Q: What does DFT-r2SCAN give for Zr$_{2}$ReTc$_{3}$ (Cmcm)?
A: The net magnetic moment μ is 0.00 μB/atom.

Q: What does DFT-r2SCAN give for NaAl$_{2}$Si$_{2}$ (P$\bar{3}$m1)?
A: The net magnetic moment μ is 0.00 μB/atom.

Task: estimate the DFT-r2SCAN result for CsCdIn$_{6}$ (R$\bar{3}$m).
Answer: net magnetic moment μ 0.00 μB/atom

Task: estimate the DFT-r2SCAN result for Na2Hg3SnBi4 (Cm).
Answer: net magnetic moment μ 0.00 μB/atom

Q: What does DFT-r2SCAN give for Ge2SiTe3 (P3m1)?
A: The net magnetic moment μ is 0.00 μB/atom.

Q: What does DFT-r2SCAN give for Sc$_{2}$RuTe$_{2}$ (I$\bar{4}$2d)?
A: The net magnetic moment μ is 0.00 μB/atom.

Task: estimate the DFT-r2SCAN result for RuPo$_{2}$ (Pa$\bar{3}$).
Answer: net magnetic moment μ 0.00 μB/atom

Task: estimate the DFT-r2SCAN result for Ac2ZnO4 (P4/nmm).
Answer: net magnetic moment μ 0.00 μB/atom

Task: estimate the r2SCAN+D4 result for ZrTe (P-6m2).
Answer: net magnetic moment μ 0.00 μB/atom

Q: What does DFT-r2SCAN give for ZnSi$_{3}$P$_{2}$ (Imm2)?
A: The net magnetic moment μ is 0.00 μB/atom.

Q: What does r2SCAN+rVV10 give for rhombohedral Cr2Se3 (R-3)?
A: The net magnetic moment μ is 1.20 μB/atom.

Task: estimate the DFT-r2SCAN result for LiBaCl3 (Cmcm).
Answer: net magnetic moment μ 0.00 μB/atom

Q: What does DFT-r2SCAN give for V$_{3}$Re$_{6}$Be$_{2}$Al (Immm)?
A: The net magnetic moment μ is 0.00 μB/atom.

Q: What does r2SCAN+rVV10 give for Zn$_{4}$SbPI$_{2}$ (R3m)?
A: The net magnetic moment μ is 0.00 μB/atom.

Q: What does rev-vdW-DF2 give for TlAsS$_{4}$ (Pnc2)?
A: The net magnetic moment μ is 0.00 μB/atom.

Task: estimate the r2SCAN+rVV10 result for CaHf$_{2}$S$_{4}$ (R$\bar{3}$m).
Answer: net magnetic moment μ 0.00 μB/atom

Q: What does DFT-r2SCAN give for Nd$_{2}$VO$_{4}$(PO$_{4}$) (Pc) (remark: 4f moments left out)?
A: The net magnetic moment μ is 0.00 μB/atom.

Task: estimate the DFT-r2SCAN result for TaFeP (F$\bar{4}$3m).
Answer: net magnetic moment μ 0.00 μB/atom

Q: What does DFT-PBEsol give for PdTe (P63/mmc)?
A: The net magnetic moment μ is 0.00 μB/atom.

Task: estimate the PBE+U result for Li$_{3}$FeF$_{6}$ (R3).
Answer: net magnetic moment μ 0.00 μB/atom

Task: estimate the DFT-r2SCAN result for BaNb3O7 (I-4m2).
Answer: net magnetic moment μ 0.00 μB/atom

Q: What does DFT-r2SCAN give for ScRh6P4 (P-6m2)?
A: The net magnetic moment μ is 0.00 μB/atom.

Q: What does r2SCAN+D4 give for MoSe$_{2}$ (P$\bar{6}$m2)?
A: The net magnetic moment μ is 0.00 μB/atom.

Q: What does DFT-r2SCAN give for YbSnGe (Cmcm)?
A: The net magnetic moment μ is 0.00 μB/atom.